Computed values

Crystal; Space group; Case; Theory; Remark; E_surf [J/m²]
RuRh3; #194; (0001) surface, 8.6-Å-thick slab; SG4; -; 2.57
CoTi2S4; #12; (001) surface, 5.1-Å-thick slab; SevenNet-l3i5 (machine-learned potential); -; 1.16
Sc3NiGa3Ge2; #189; (10-10) surface, 22.9-Å-thick slab; SevenNet-0 (machine-learned potential); -; 0.98
Hf2ZrC2N; #156; (11-20) surface, 9.8-Å-thick slab; PBEsol; -; 3.60
LaRhPdIn2; P4/nmm; (100) surface, 9.1 Å film; PET-OMAD-S (machine-learned potential); -; 0.79
Pd7Ni5; #12; (100) surface, 16.3-Å-thick slab; MACE-MPA-0 (machine-learned potential); -; 1.64
BaAgI3; #12; (001) surface, 10.2-Å-thick slab; r²SCAN; -; 0.17
HfZr2TiN4; #187; (11-20) surface, 7.7-Å-thick slab; HISS; doubtful: it includes the strain energy of another functional's geometry; 2.54
Cd3HgSeTe3; Cm; (010) surface, 11.3 Å film; PET-OMAD-S (machine-learned potential); -; 0.23
barium metatantalate; #162; (11-20) surface, 8.0-Å-thick slab; PBEsol; -; 0.89
InAu3Sn3; #148; (0001) surface, 11.9-Å-thick slab; SCAN+rVV10; doubtful: it includes the strain energy of another functional's geometry; 0.54
CsRbH2Cl4; #97; (100) surface, 3.6-Å-thick slab; HISS+SOC; doubtful: it includes the strain energy of another functional's geometry; 0.12
HfAuIn; #63; (001) surface, 6.8-Å-thick slab; PBEsol; -; 1.38
Sc3AuIn2; #123; (101) surface, 12.7-Å-thick slab; PBEsol; -; 1.40
Mg3Ga2Al; Ibam; (010) surface, 14.2 Å film; HSE06; doubtful: it includes the strain energy of another functional's geometry; 0.70
Ca6S5; #12; (010) surface, 17.9-Å-thick slab; LDA; doubtful: it includes the strain energy of another functional's geometry; 1.08
Sc5Ir4In; #123; (101) surface, 9.2-Å-thick slab; PET-OMAD-S (machine-learned potential); -; 2.09
Re3Ru; #44; (100) surface, 4.1-Å-thick slab; PBEsol; -; 3.73
RuNiCuAl2; #107; (100) surface, 7.4-Å-thick slab; LDA (VWN); doubtful: it includes the strain energy of another functional's geometry; 2.66
BaIn2Ga; Amm2; (010) surface, 7.6 Å film; HSEsol; doubtful: it includes the strain energy of another functional's geometry; 0.61
Co4ZnAl5; #123; (110) surface, 6.0-Å-thick slab; r²SCAN; -; 2.02
Mn2Ga3; P4/m; (100) surface, 9.0 Å film; HISS; doubtful: it includes the strain energy of another functional's geometry; 0.75
FrCuAs; #12; (010) surface, 8.3-Å-thick slab; PBEsol; -; 0.66
Sc4Au2CuGa; #166; (11-20) surface, 9.4-Å-thick slab; PET-OMat-S (machine-learned potential); -; 1.06
lithium yttrium tetrafluoride; #88; (001) surface, 8.0-Å-thick slab; HISS; doubtful: it includes the strain energy of another functional's geometry; 0.75
CsBF4; Pnma; (010) surface, 8.7 Å film; r²SCAN; -; 0.17
MgHgS2; #8; (010) surface, 7.6-Å-thick slab; HISS; doubtful: it includes the strain energy of another functional's geometry; 0.34
TiAl; Pmma; (010) surface, 17.4 Å film; AM05; doubtful: it includes the strain energy of another functional's geometry; 1.80
CaIn2Ga2; #139; (100) surface, 6.8-Å-thick slab; PET-OMat-S (machine-learned potential); -; 0.47
Heusler TaNi2Al; -; (110) surface, 10.5-Å-thick slab; HSEsol+SOC; doubtful: it includes the strain energy of another functional's geometry; 2.39
Au2Ag6Sb; #71; (010) surface, 4.3-Å-thick slab; HSE06; doubtful: it includes the strain energy of another functional's geometry; 0.84
RhPdAgIn; #216; (110) surface, 4.5-Å-thick slab; MACE-MPA-0 (machine-learned potential); -; 1.00